DFT results

optB86b-vdW on r²SCAN geometries predicts that vacancy-assisted Rh migration in TiSi2 (Fddd, No. 70) (substitutional on the Ti site, paired with a Ti vacancy, a < b < c setting, chemical potentials limited by the elemental phases or spontaneous vacancy formation, competing compounds neglected) (remark: the same calculation in r2SCAN missed its lab check; an upper bound; diffusion in real samples may be far faster) has an activation energy of diffusion with equilibrium vacancies, Ti-rich of 7.44 eV and an activation energy of diffusion with equilibrium vacancies, Si-rich of 5.79 eV.
PBEsol on r²SCAN geometries gives vacancy-assisted Ru migration in TaN (P-6m2, No. 187) (substitutional on the N site, paired with a N vacancy, chemical potentials limited by the elemental phases or spontaneous vacancy formation, competing compounds neglected) (remark: the same calculation in r2SCAN missed its lab check; may not be converged with the cell's size; diffusion in real samples may be far faster) an activation energy of diffusion with equilibrium vacancies, Ta-rich of 3.86 eV and an activation energy of diffusion with equilibrium vacancies, N-rich of 6.52 eV.